Computed values

Q: What does LDA give for Hf3Se3S2Te (space group P1) (remark: doubtful: it includes the strain energy of another functional's geometry)?
A: The alloy formation enthalpy from the R3 parent compounds Hf3Se5Te and Hf3S5Te is -0.222 meV per atom.